DFT results

BaTcBr6 (barium technetium bromide) in R-3m; r2SCAN+rVV10; max. atomic moment: 2.15 Bohr magnetons; magnetization: 0.00 T; energy gain of the FM state over the most stable alternative spin configuration: -15 meV per magnetic atom
Sr3TiTcO7 in I4mm; r2SCAN+U; volumetric mass density: 5.49 g/cm³; E_hull (compound itself excluded from the hull): -2 meV per atom
BaCo4SnO7 (barium cobalt tin oxide) in I-4; PBE+U; magnetization M: 0.00 μB per atom
La2N5NbSi in Ima2; G0W0@r2SCAN, before the exciton; theoretical QP gap Eg (G₀W₀, no e–h interaction): 1.87 eV
Ga2H3P3 in Cc; r2SCAN; theoretical band-gap energy: 2.12 eV
Bi3ClO4 in C2/c; HSE06; theoretical Eg (direct): 3.63 eV
Mg4NiO5 (magnesium nickel oxide) in R-3m; r2SCAN+U; heat of formation: -2.69 eV atom⁻¹
CoFeSe4 (cobalt iron selenide) in P2/m; r2SCAN; volumetric mass density: 7.03 g/cm³; cohesive energy (E_coh): 3.55 eV atom⁻¹; electronic density of states at the Fermi level N(EF): 0.26 per eV per atom
Na2NiO2 (sodium nickel oxide) in Cmc21; r2SCAN; theoretical band-gap energy: 1.47 eV
ordered K0.5Na0.5Si4 in Pm; r2SCAN+rVV10; magnetization M: 0.00 μB per atom
Na3LiFe4O8 (sodium lithium iron oxide) in P4332; r2SCAN+U; max. atomic moment: 4.01 Bohr magnetons; magnetization: 0.00 T; energy gain of the FM state over the most stable alternative spin configuration: -2 meV per magnetic atom
LuCo4B (lutetium cobalt boride) in P6/mmm; PBE; volume: 12.1 Å^3/atom
intermetallic TaNbOs in I4mm; r2SCAN; heat of formation: -0.29 eV atom⁻¹
majindeite (Mg2Mo3O8); r2SCAN+U; rigidity modulus: 84.5 GPa; E-modulus: 219 GPa
Fe2Cl5 in C2/m; r2SCAN+rVV10 (remark: the magnetic order is undecided); max. atomic moment: 3.70 Bohr magnetons; magnetization: 0.00 T; absolute spin polarisation at the Fermi level: 0.0 %; energy gain of the FM state over the most stable alternative spin configuration: -1 meV per magnetic atom
ScTi3N5 (scandium titanium nitride) in Cm; r2SCAN+rVV10; volume: 10.8 Å^3/atom